DFT results

1. L12 Fe3Pt(221) slab (Pm-3m, no. 221): r2SCAN meta-GGA surface energy 2.14 J/m2
2. half-Heusler YPdSb(110) slab: r2SCAN meta-GGA surface energy 1.25 J/m2
3. monoclinic TiV2WSb4O20(011) slab (P2, no. 3): r2SCAN+rVV10 (remark: perhaps lowered by a distortion) surface energy 0.76 J/m2
4. orthorhombic lanthanum germanide LaGe(001) slab (Pnma, no. 62): r2SCAN meta-GGA surface energy 0.77 J/m2
5. rhombohedral Zr2AsTe2(0001) slab (R-3m, no. 166): DFT-LDA surface energy 0.16 J/m2
6. monoclinic NaTiO(AsO4) (P2_1/c, no. 14), (110)-oriented surface: r2SCAN+rVV10 surface energy 0.90 J/m2
7. orthorhombic strontium lanthanum indium oxide SrLaInO4(100) slab (Pca2_1, no. 29): r2SCAN meta-GGA surface energy 0.87 J/m2
8. hexagonal yttrium niobium nitride YNbN2(0001) slab (P6_3/mmc, no. 194): r2SCAN meta-GGA surface energy 2.68 J/m2
9. cubic sodium boride NaB6(100) slab (Pm-3m, no. 221): DFT (PBEsol) surface energy 1.55 J/m2
10. hexagonal titanium germanide TiGe2(11-21) slab (P6_222, no. 180): r2SCAN meta-GGA surface energy 1.35 J/m2
11. BaGa2As2 (P21/c), (100) surface: r2SCAN+rVV10 surface energy 0.65 J/m2
12. orthorhombic FeCo6Al5 intermetallic (Cmmm, no. 65), (110)-oriented surface: r2SCAN meta-GGA surface energy 2.61 J/m2
13. Fe4Co5 (I4/mmm), (301) surface: r2SCAN meta-GGA surface energy 2.60 J/m2
14. orthorhombic lanthanum niobium nitride LaNbN2(102) slab (Pnma, no. 62): r2SCAN meta-GGA surface energy 1.47 J/m2
15. orthorhombic lanthanum niobium oxide La3NbO7(110) slab (Cmcm, no. 63): r2SCAN meta-GGA surface energy 0.95 J/m2
16. orthorhombic nickel vanadium telluride NiVTe2(010) slab (Pmna, no. 53): r2SCAN+rVV10 surface energy 0.19 J/m2